Relaxed structures from a DFT study of an O vacancy near the interface of HfO2 on GaN(0001)

They can include metastable forms and reference structures, such as a clean host or a free molecule. Learned potentials proposed many of the starting structures, and made any amorphous part.

A periodic cell (Ga150H8Hf72N150O145, charge -1, net moment 1 μB), relaxed in HSE06:
525
Lattice="11.037 11.47 0 -11.92 11.47 0 0.3635 -0.1144 23.3649" pbc="T T T"
N -2.528 2.601 0.089
N 2.57 3.975 0.114
N -6.588 6.385 0.123
N 4.892 6.386 0.125
N 1.837 7.024 0.146
N -1.231 7.873 0.102
N -10.484 10.252 0.119
N 0.992 10.253 0.116
N -5.199 11.891 0.087
N 6.278 11.891 0.088
N -2.97 14.07 0.092
N -6.14 14.845 0.087
N 5.336 14.844 0.086
N 2.128 15.446 0.119
N 1.397 18.495 0.149
N -1.669 19.34 0.098
N 0.572 1.589 0.196
N -0.501 4.722 0.158
N -4.481 8.634 0.212
N 6.999 8.634 0.209
N -7.314 9.344 0.22
N 4.165 9.345 0.22
N 0.131 13.058 0.195
N -0.943 16.19 0.162
N -3.471 5.636 0.276
N -2.149 10.925 0.335
N 9.331 10.925 0.335
N -3.911 17.106 0.278
N -8.252 12.447 0.37
N 3.224 12.448 0.364
Ga 4.376 4.568 0.721
Ga 0.554 8.429 0.704
Ga -2.663 9.078 0.73
Ga 3.93 16.038 0.723
Ga 0.112 19.896 0.705
Ga -3.101 20.544 0.726
Ga -0.745 2.91 0.825
Ga 1.263 5.259 0.802
Ga -1.645 6.108 0.829
Ga -5.64 10.076 0.847
Ga 5.839 10.075 0.846
Ga -8.681 10.595 0.77
Ga 2.795 10.596 0.766
Ga -3.436 12.314 0.793
Ga 8.043 12.313 0.79
Ga -1.187 14.378 0.829
Ga -4.372 15.257 0.785
Ga 7.104 15.257 0.782
Ga 0.821 16.729 0.805
Ga -2.085 17.577 0.832
Ga -4.85 6.86 0.948
Ga 3.555 7.608 0.894
Ga -6.526 13.095 0.876
Ga 4.948 13.094 0.874
Ga -9.672 13.671 0.902
Ga 1.806 13.672 0.903
Ga -5.288 18.329 0.949
Ga 3.114 19.077 0.897
Ga -11.813 11.385 0.992
Ga -0.336 11.385 0.993
N 4.447 4.573 2.723
N 0.514 8.392 2.709
N -2.596 9.136 2.729
N 4.002 16.044 2.724
N 0.073 19.86 2.711
N -3.036 20.603 2.727
N -0.8 3.002 2.794
N -3.903 3.814 2.756
N 1.359 5.316 2.765
N -1.7 6.101 2.783
N 3.579 7.62 2.821
N -5.652 9.977 2.802
N 5.827 9.975 2.8
N -8.747 10.666 2.764
N 2.73 10.667 2.76
N -3.45 12.232 2.757
N 8.028 12.232 2.756
N -6.537 13.01 2.809
N 4.938 13.01 2.806
N -9.648 13.727 2.837
N 1.828 13.727 2.836
N -1.241 14.471 2.795
N -4.342 15.284 2.758
N 0.916 16.786 2.767
N -2.142 17.57 2.785
N 3.137 19.09 2.823
N -4.814 6.855 2.851
N -0.374 11.414 2.888
N -5.253 18.324 2.853
N -0.814 22.883 2.889
Ga -2.576 2.535 3.411
Ga 2.7 4.059 3.406
Ga -0.393 4.801 3.413
Ga -3.458 5.587 3.43
Ga 4.89 6.333 3.431
Ga 1.798 7.104 3.4
Ga -1.253 7.895 3.384
Ga -4.348 8.665 3.415
Ga 7.132 8.664 3.413
Ga -7.42 9.417 3.409
Ga 4.057 9.418 3.405
Ga -10.495 10.136 3.428
Ga 0.983 10.139 3.428
Ga -2.169 10.913 3.419
Ga 9.311 10.91 3.413
Ga -5.204 11.743 3.436
Ga 6.271 11.742 3.43
Ga -8.307 12.448 3.411
Ga 3.167 12.448 3.411
Ga -3.016 14.005 3.417
Ga -6.119 14.805 3.401
Ga 5.355 14.805 3.397
Ga 2.255 15.529 3.41
Ga -0.834 16.269 3.419
Ga -3.897 17.055 3.437
Ga 4.447 17.803 3.433
Ga 1.355 18.571 3.405
Ga -1.694 19.361 3.388
Ga 0.507 1.747 3.465
Ga 0.064 13.217 3.469
N 0.502 1.76 5.404
N 2.712 4.064 5.366
N -0.384 4.816 5.376
N -3.464 5.592 5.381
N 4.914 6.352 5.377
N 1.816 7.11 5.363
N -1.26 7.885 5.354
N -4.345 8.647 5.37
N 7.135 8.646 5.369
N -7.428 9.403 5.366
N 4.049 9.404 5.363
N 0.957 10.158 5.381
N -2.153 10.928 5.373
N 9.328 10.924 5.367
N -5.21 11.71 5.379
N 6.263 11.709 5.372
N -8.312 12.458 5.362
N 3.163 12.459 5.36
N 0.059 13.23 5.403
N -3.016 13.996 5.376
N 8.461 13.997 5.375
N -6.106 14.78 5.357
N 5.365 14.779 5.351
N 2.265 15.533 5.368
N -0.826 16.284 5.378
N -3.902 17.058 5.388
N 4.471 17.821 5.378
N 1.374 18.576 5.369
N -1.7 19.351 5.358
N 0.517 21.626 5.382
Ga 2.282 2.267 5.983
Ga -0.816 3.041 6.032
Ga 4.482 4.57 5.996
Ga 1.381 5.331 6.008
Ga -1.696 6.105 6.01
Ga -4.799 6.87 6.008
Ga 6.684 6.867 6.009
Ga 3.585 7.627 5.998
Ga 0.497 8.382 6.016
Ga 8.896 9.146 6.022
Ga -2.584 9.15 6.023
Ga -5.665 9.921 6.005
Ga 5.812 9.919 5.999
Ga -8.751 10.673 5.999
Ga 2.725 10.676 6
Ga -0.381 11.439 6.004
Ga 11.098 11.433 5.996
Ga -3.45 12.215 6.032
Ga 8.024 12.207 6.013
Ga -6.541 12.982 5.976
Ga 4.931 12.981 5.973
Ga 1.833 13.737 5.992
Ga -1.258 14.51 6.045
Ga -4.333 15.268 6.015
Ga 7.134 15.274 5.997
Ga 4.032 16.04 5.997
Ga 0.932 16.796 6.023
Ga -2.133 17.568 6.024
Ga 3.141 19.095 6.003
Ga 0.056 19.847 6.02
N 2.284 2.269 7.928
N 4.496 4.569 7.938
N 5.807 9.911 7.947
N -8.757 10.678 7.945
N 2.721 10.68 7.945
N 11.099 11.452 7.948
N -6.531 12.966 7.914
N 4.942 12.964 7.911
N 1.836 13.738 7.931
N 7.144 15.269 7.948
N 4.046 16.039 7.939
N -0.806 3.046 8.004
N 1.384 5.332 7.974
N -1.7 6.101 7.972
N -4.802 6.873 7.968
N 6.679 6.872 7.968
N 3.581 7.625 7.959
N 0.489 8.382 7.972
N -2.585 9.153 7.978
N 8.896 9.154 7.977
N -5.672 9.914 7.952
N -0.382 11.455 7.951
N -3.443 12.206 7.986
N 8.028 12.194 7.965
N -1.245 14.514 8.001
N -4.316 15.26 7.967
N 0.931 16.795 7.988
N -2.137 17.564 7.983
N 3.137 19.095 7.964
N 0.049 19.852 7.976
Ga 2.733 4.048 8.545
Ga -8.294 12.471 8.539
Ga 3.173 12.479 8.549
Ga -6.097 14.743 8.542
Ga 5.365 14.742 8.537
Ga 0.536 1.749 8.59
Ga -0.381 4.847 8.634
Ga -3.475 5.595 8.582
Ga 4.91 6.356 8.593
Ga 1.821 7.122 8.604
Ga -1.28 7.883 8.641
Ga -4.351 8.662 8.633
Ga 7.13 8.659 8.63
Ga -7.431 9.408 8.595
Ga 4.046 9.41 8.589
Ga 0.941 10.186 8.56
Ga -2.12 10.927 8.638
Ga 9.357 10.926 8.633
Ga -5.219 11.69 8.59
Ga 6.249 11.687 8.581
Ga 0.082 13.231 8.631
Ga 8.451 13.975 8.58
Ga 2.281 15.512 8.557
Ga -3.911 17.062 8.589
Ga 4.464 17.823 8.595
Ga 1.375 18.58 8.612
Ga -1.72 19.346 8.642
Ga 0.504 21.65 8.562
Ga -2.987 13.98 8.654
Ga -0.834 16.286 8.69
N 2.764 4.038 10.481
N -3.497 5.588 10.531
N -7.445 9.416 10.55
N 4.033 9.416 10.543
N 0.941 10.188 10.49
N -5.213 11.671 10.533
N 6.263 11.67 10.524
N -8.272 12.481 10.462
N 3.207 12.488 10.471
N -6.094 14.727 10.467
N 5.377 14.722 10.463
N 2.321 15.504 10.49
N -3.941 17.061 10.535
N 0.5 21.669 10.496
N 0.569 1.764 10.563
N -0.372 4.855 10.643
N 4.88 6.357 10.559
N 1.8 7.117 10.586
N -1.287 7.878 10.597
N -4.362 8.674 10.585
N 7.118 8.676 10.582
N -2.099 10.922 10.598
N 9.383 10.938 10.594
N 0.132 13.223 10.574
N -2.981 13.961 10.625
N 8.452 13.956 10.55
N 4.441 17.824 10.56
N 1.357 18.583 10.592
N -1.729 19.359 10.596
N -0.829 16.309 10.676
Ga 2.372 2.268 11.123
Ga -0.802 3.027 11.064
Ga 4.53 4.527 11.108
Ga 1.468 5.283 11.131
Ga -4.811 6.893 11.143
Ga 6.673 6.892 11.141
Ga 0.47 8.451 11.118
Ga -8.767 10.719 11.081
Ga 2.708 10.724 11.066
Ga -4.344 15.25 11.058
Ga 7.107 15.257 11.051
Ga 4.079 15.994 11.113
Ga 1 16.73 11.136
Ga 0.031 19.917 11.113
Ga 3.566 7.658 11.185
Ga 11.141 11.449 11.246
Ga -0.336 11.458 11.228
Ga -3.459 12.149 11.16
Ga 8.004 12.139 11.155
Ga -6.514 12.963 11.16
Ga 4.958 12.958 11.171
Ga 1.912 13.741 11.17
Ga 3.122 19.122 11.184
Ga -1.773 6.122 11.29
Ga -2.596 9.159 11.335
Ga 8.883 9.158 11.332
Ga -5.701 9.941 11.265
Ga 5.774 9.938 11.253
Ga -2.203 17.584 11.282
Ga -1.162 14.485 11.502
O -0.882 2.792 12.913
O 2.039 5.283 12.948
H -2.623 9.232 12.89
H 8.849 9.27 12.886
O -8.979 11.037 12.862
O 2.515 11.024 12.85
O -4.415 15.173 12.931
O 7.078 15.162 12.921
O -7.149 15.695 12.939
O 4.366 15.698 12.939
O 1.634 16.762 12.933
O 2.491 2.401 13.019
O -5.065 6.894 12.986
O 6.393 6.897 12.983
O 0.63 8.639 12.991
O -6.559 12.748 12.963
O 4.98 12.717 12.975
O -2.655 17.767 13.048
O 0.199 20.107 12.988
O 0.332 0.088 13.118
O -2.2 6.244 13.065
O 3.388 7.874 13.07
O -5.833 9.921 13.127
O 5.651 9.915 13.115
O -0.113 11.558 13.104
O -3.632 12.045 13.085
O 7.88 12.083 13.076
O 2.184 13.867 13.058
O 2.956 19.349 13.07
Hf 1.531 7.07 13.896
Hf 0.161 13.443 13.899
Hf -3.117 13.907 13.86
Hf 8.37 13.944 13.888
Hf 1.106 18.525 13.883
Hf 0.689 1.935 13.981
Hf -5.069 5.099 14.084
Hf 3.465 12.323 14.14
Hf -5.518 16.566 14.071
Hf -6.342 8.029 14.18
Hf 5.134 8.044 14.175
Hf -8.007 12.303 14.166
Hf 3.318 4.35 14.331
Hf -10.253 10.207 14.328
Hf 1.222 10.251 14.318
Hf 2.862 15.779 14.293
O 4.681 6.044 14.607
Hf -4.614 11.074 14.605
Hf 6.857 11.1 14.583
O 4.254 17.511 14.607
O -0.039 6.009 14.7
O -0.477 17.487 14.677
O -2.468 4.097 15.044
Hf -2.053 6.19 15.001
O -4.672 9.005 14.985
O 6.801 9.021 14.988
O -2.793 15.558 14.956
Hf -2.488 17.673 14.973
O -10.05 12.284 15.148
O 1.435 12.322 15.09
O 1.469 3.424 15.196
O -8.401 10.466 15.167
O 3.066 10.489 15.174
O 0.997 14.894 15.152
O -1.499 13.303 15.309
O -1.021 1.835 15.357
O 2.406 5.921 15.43
O 1.969 17.376 15.415
O 1.449 8.298 15.481
O -6.355 11.86 15.547
O -4.181 13.197 15.484
O 7.29 13.191 15.482
O -7.959 14.003 15.451
O 3.55 14.007 15.46
O -4.482 17.716 15.532
O 1.011 19.762 15.47
O -4.045 6.288 15.558
O 5.128 11.858 15.552
O -0.156 10.173 15.784
O -5.917 15.557 15.765
O 5.589 15.567 15.785
O -0.599 21.64 15.79
O -2.949 10.74 15.863
O 8.526 10.762 15.861
O -7.2 8.383 16.109
O 4.276 8.396 16.103
O -1.794 7.951 16.22
O -2.24 19.43 16.209
Hf 0.691 4.964 16.333
Hf 0.242 16.423 16.303
Hf -1.201 11.672 16.638
Hf -3.639 8.877 16.659
Hf 7.844 8.908 16.659
Hf 10.274 11.658 16.671
Hf -5.905 13.698 16.686
Hf 5.57 13.697 16.687
Hf -2.546 14.613 16.828
O -1.983 16.755 16.845
Hf -2.104 3.149 16.89
O -1.508 5.276 16.863
Hf -7.293 10.387 16.856
Hf 4.183 10.402 16.852
Hf 2.978 7.14 16.999
Hf -9.395 13.689 17.041
Hf 2.081 13.673 16.988
Hf 2.533 18.59 16.991
O -5.256 10.164 17.147
Hf -0.005 8.602 17.151
O 6.22 10.159 17.163
Hf -0.451 20.055 17.154
O 4.657 5.878 17.314
O 1.974 15.791 17.331
O 4.2 17.328 17.314
O 2.429 4.348 17.359
Hf -4.806 5.46 17.411
Hf -5.234 16.935 17.398
O 0.841 1.218 17.547
O 0.721 6.609 17.51
O 0.394 12.707 17.521
O -4.368 14.934 17.534
O 0.279 18.069 17.485
O -0.109 3.62 17.618
O 7.105 14.92 17.573
O -0.582 15.107 17.605
O -8.374 11.991 17.711
O 3.089 11.989 17.712
O -4.56 7.501 17.887
O 6.944 7.5 17.865
O 2.054 8.902 17.867
O 1.616 20.363 17.858
O -2.115 12.93 17.999
O 9.364 12.917 18.031
O -7.498 14.298 18.1
O 3.971 14.287 18.101
O -0.858 10.211 18.164
O -1.296 21.667 18.18
O -5.803 12.397 18.346
O 5.667 12.393 18.346
O -3.287 9.58 18.671
O 8.194 9.588 18.677
Hf 3.832 4.741 18.792
O -3.079 5.791 18.835
Hf 3.365 16.185 18.787
Hf -1.57 17.076 18.841
O -3.533 17.25 18.84
Hf -1.112 5.626 18.863
O -7.067 9.853 18.854
O 4.404 9.866 18.858
O 3.066 6.722 19.07
O -1.069 7.651 19.127
O 2.604 18.172 19.065
O -1.503 19.104 19.113
Hf 0.048 2.266 19.194
Hf -5.105 10.57 19.167
Hf 6.37 10.57 19.174
Hf -0.398 13.747 19.18
O -6.05 16.305 19.231
O 5.41 16.308 19.237
O 2.124 2.739 19.33
O 1.658 14.26 19.343
Hf -7.576 12.625 19.608
Hf 3.899 12.62 19.606
O -1.402 3.727 19.654
Hf -3.571 7.596 19.707
Hf -8.631 8.911 19.711
Hf 2.848 8.921 19.719
O -1.835 15.199 19.665
Hf -4.011 19.061 19.703
Hf -1.829 10.482 19.935
Hf 9.647 10.48 19.949
O -0.07 0.562 20.304
O -0.507 12.033 20.278
O -5.045 8.916 20.435
O 6.43 8.905 20.427
O -9.149 10.686 20.373
O 2.326 10.692 20.381
O -3.555 11.643 20.426
O 7.92 11.642 20.438
O -6.199 11.537 20.738
O 5.277 11.538 20.743
O -6.365 13.975 20.694
O 5.111 13.976 20.693
O 1.362 5.112 20.779
O 0.889 16.597 20.83
O 3.909 4.707 20.947
O 1.344 7.886 20.852
O 3.449 16.172 20.945
O 0.909 19.36 20.853
O -2.446 8.75 20.995
O -2.883 20.21 20.989
O -1.411 5.901 21.08
O -7.477 7.918 21.123
O 3.997 7.923 21.135
Hf -5.755 15.879 21.139
Hf 5.711 15.88 21.14
O -1.874 17.373 21.078
O -4.597 6.462 21.176
O -0.328 9.875 21.246
O -5.039 17.93 21.175
O -0.768 21.334 21.249
O 0.196 2.844 21.297
Hf -0.648 7.838 21.299
O -8.963 12.941 21.323
O 2.508 12.948 21.312
O -0.257 14.296 21.303
O -3.984 14.88 21.28
O 7.489 14.888 21.281
Hf -1.085 19.29 21.29
Hf 2.141 3.337 21.432
Hf 2.635 6.438 21.436
Hf 1.68 14.811 21.436
Hf 2.195 17.904 21.441
Hf -4.819 12.811 21.499
Hf 6.655 12.815 21.502
Hf -10.479 11.404 21.614
Hf 0.991 11.422 21.612
Hf -1.48 3.927 21.681
Hf -1.916 15.399 21.687
Hf -5.701 8.023 22.064
Hf 5.78 8.019 22.064
H -3.211 5.756 22.651
H -1.681 10.805 22.691
H 9.803 10.806 22.691
H -7.943 12.438 22.718
H 3.533 12.441 22.713
H -3.646 17.227 22.652
